Relaxed structures from a DFT study of these cases:
- Zn in place of one Al atom in the top plane of the Al/Ru-terminated RuAl(110) surface
- Zn in place of one Al atom 2.1 Å below the Al/Ru-terminated RuAl(110) surface
- Zn in place of one Al atom 4.2 Å below the Al/Ru-terminated RuAl(110) surface

They can include metastable forms, forms that only their symmetry keeps from distorting, and reference structures, such as a clean host or a free molecule. Many lattices were held, and may come from another functional. Learned potentials proposed many of the starting structures, and made any amorphous part.

A slab (35 Al, 36 Ru and 1 Zn atoms), relaxed in rev-vdW-DF2 with the first 24 atoms held:
72
Lattice="8.9748 0 0 -2.9916 8.4615 0 0 0 24.1" pbc="T T F"
Ru 4.487 0 5.5
Al 1.994 0.705 5.5
Ru -0.499 1.41 5.5
Al 5.983 2.115 5.5
Ru 3.49 2.821 5.5
Al 0.997 3.526 5.5
Ru -1.496 4.231 5.5
Al 4.986 4.936 5.5
Ru 2.493 5.641 5.5
Al 0 6.346 5.5
Ru -2.493 7.051 5.5
Al 3.989 7.756 5.5
Al 0 0 7.615
Ru 6.482 0.705 7.615
Al 3.989 1.41 7.615
Ru 1.496 2.115 7.615
Al -0.997 2.821 7.615
Ru 5.485 3.526 7.615
Al 2.992 4.231 7.615
Ru 0.499 4.936 7.615
Al -1.994 5.641 7.615
Ru 4.487 6.346 7.615
Al 1.994 7.051 7.615
Ru -0.499 7.756 7.615
Ru 4.488 0.001 9.728
Al 1.995 0.706 9.71
Ru -0.499 1.41 9.722
Al 5.983 2.116 9.71
Ru 3.49 2.821 9.728
Al 0.998 3.525 9.71
Ru -1.495 4.231 9.722
Al 4.986 4.936 9.71
Ru 2.493 5.641 9.728
Al 0 6.346 9.711
Ru -2.493 7.051 9.723
Al 3.989 7.756 9.711
Al 0 0.001 11.836
Ru 6.48 0.706 11.828
Ru 1.499 2.117 11.828
Al -0.997 2.82 11.836
Ru 5.482 3.525 11.828
Ru 0.501 4.935 11.828
Al -1.994 5.64 11.836
Ru 4.486 6.344 11.828
Ru -0.497 7.759 11.828
Al 3.991 1.406 11.857
Al 2.989 4.236 11.857
Al 1.994 7.051 11.852
Al 1.995 0.709 13.926
Ru -0.497 1.414 13.939
Al 5.981 2.117 13.927
Al 1 3.524 13.927
Ru 7.479 4.228 13.938
Al 4.987 4.932 13.926
Al -0.002 6.344 13.919
Ru -2.493 7.051 13.935
Al 3.991 7.759 13.92
Ru 3.491 2.821 13.952
Ru 2.492 5.649 13.966
Ru 1.498 8.454 13.966
Al 0.011 0.007 16.045
Ru 6.505 0.712 16.014
Ru 1.505 2.119 16.034
Ru 5.477 3.522 16.033
Ru 0.478 4.934 16.014
Al 6.971 5.635 16.044
Ru 4.503 6.358 16.011
Ru -0.512 7.745 16.011
Al 3.994 1.4 16.063
Al -0.995 2.823 16.053
Al 2.988 4.241 16.063
Zn 1.996 7.053 16.201

A slab (35 Al, 36 Ru and 1 Zn atoms), relaxed in rev-vdW-DF2 with the first 24 atoms held:
72
Lattice="8.9748 0 0 -2.9916 8.4615 0 0 0 24.1" pbc="T T F"
Ru 4.487 0 5.5
Al 1.994 0.705 5.5
Ru -0.499 1.41 5.5
Al 5.983 2.115 5.5
Ru 3.49 2.821 5.5
Al 0.997 3.526 5.5
Ru -1.496 4.231 5.5
Al 4.986 4.936 5.5
Ru 2.493 5.641 5.5
Al 0 6.346 5.5
Ru -2.493 7.051 5.5
Al 3.989 7.756 5.5
Al 0 0 7.615
Ru 6.482 0.705 7.615
Al 3.989 1.41 7.615
Ru 1.496 2.115 7.615
Al -0.997 2.821 7.615
Ru 5.485 3.526 7.615
Al 2.992 4.231 7.615
Ru 0.499 4.936 7.615
Al -1.994 5.641 7.615
Ru 4.487 6.346 7.615
Al 1.994 7.051 7.615
Ru -0.499 7.756 7.615
Ru 4.487 0.001 9.725
Al 1.994 0.705 9.713
Ru -0.499 1.411 9.724
Al 5.983 2.115 9.711
Ru 3.489 2.821 9.724
Al 0.997 3.526 9.711
Ru -1.495 4.231 9.724
Al 4.986 4.936 9.711
Ru 2.493 5.641 9.724
Al 0.001 6.346 9.713
Ru -2.493 7.051 9.725
Al 3.989 7.757 9.708
Al 0.002 0.003 11.85
Ru 6.481 0.703 11.828
Al 3.988 1.409 11.842
Ru 1.496 2.119 11.832
Al 7.977 2.817 11.843
Ru 5.484 3.526 11.827
Al 2.993 4.234 11.843
Ru 0.499 4.932 11.832
Al -1.994 5.642 11.841
Ru 4.488 6.349 11.828
Al 1.993 7.049 11.85
Ru -0.498 7.756 11.831
Al 1.988 0.704 13.933
Al 5.982 2.122 13.931
Ru 3.485 2.817 13.942
Al 0.997 3.525 13.94
Ru -1.49 4.234 13.942
Al 4.988 4.929 13.931
Al 0.007 6.347 13.933
Zn 3.989 7.756 13.949
Ru 4.482 0.009 13.952
Ru -0.5 1.42 13.954
Ru 2.495 5.631 13.954
Ru -2.487 7.042 13.952
Ru 6.473 0.741 16.036
Ru 1.49 2.105 16.039
Ru 5.485 3.526 16.047
Ru 0.505 4.946 16.039
Ru 4.497 6.311 16.037
Ru -0.498 7.756 16.03
Al 3.983 1.418 16.062
Al -0.993 2.837 16.065
Al 2.989 4.214 16.064
Al -1.987 5.633 16.062
Al 2.013 7.063 16.062
Al 5.966 8.45 16.062

A slab (35 Al, 36 Ru and 1 Zn atoms), relaxed in rev-vdW-DF2 with the first 24 atoms held:
72
Lattice="8.9748 0 0 -2.9916 8.4615 0 0 0 24.1" pbc="T T F"
Ru 4.487 0 5.5
Al 1.994 0.705 5.5
Ru -0.499 1.41 5.5
Al 5.983 2.115 5.5
Ru 3.49 2.821 5.5
Al 0.997 3.526 5.5
Ru -1.496 4.231 5.5
Al 4.986 4.936 5.5
Ru 2.493 5.641 5.5
Al 0 6.346 5.5
Ru -2.493 7.051 5.5
Al 3.989 7.756 5.5
Al 0 0 7.615
Ru 6.482 0.705 7.615
Al 3.989 1.41 7.615
Ru 1.496 2.115 7.615
Al -0.997 2.821 7.615
Ru 5.485 3.526 7.615
Al 2.992 4.231 7.615
Ru 0.499 4.936 7.615
Al -1.994 5.641 7.615
Ru 4.487 6.346 7.615
Al 1.994 7.051 7.615
Ru -0.499 7.756 7.615
Ru 4.487 0 9.721
Al 1.995 0.706 9.715
Ru 8.476 1.408 9.723
Al 5.983 2.115 9.715
Ru 3.491 2.821 9.721
Al 0.994 3.524 9.713
Ru -1.496 4.231 9.724
Al 4.989 4.938 9.713
Ru 2.492 5.641 9.721
Al 0 6.346 9.715
Ru -2.493 7.054 9.722
Al 3.988 7.756 9.715
Al 0 0 11.839
Ru 6.483 0.705 11.836
Al 3.988 1.408 11.844
Ru 1.493 2.115 11.84
Al 7.975 2.817 11.839
Ru 5.486 3.526 11.84
Zn 2.991 4.231 11.843
Ru 0.496 4.934 11.84
Al -1.993 5.643 11.839
Ru 4.489 6.347 11.84
Al 1.994 7.053 11.844
Ru -0.502 7.755 11.836
Al 1.994 0.703 13.942
Ru 8.477 1.406 13.944
Al 5.985 2.112 13.939
Al 0.998 3.524 13.947
Ru 7.478 4.23 13.938
Al 4.984 4.936 13.946
Al -0.003 6.348 13.939
Ru 6.479 7.054 13.943
Al 3.987 7.757 13.943
Ru 4.486 0 13.951
Ru 3.492 2.815 13.959
Ru 2.489 5.645 13.96
Ru 6.488 0.712 16.042
Ru 1.499 2.113 16.044
Ru 5.485 3.518 16.04
Ru 0.497 4.943 16.041
Ru 4.483 6.346 16.044
Ru -0.506 7.749 16.042
Al 3.988 1.4 16.066
Al -0.991 2.825 16.054
Al 2.991 4.23 16.068
Al 6.974 5.635 16.053
Al 1.994 7.061 16.066
Al 5.982 8.46 16.063
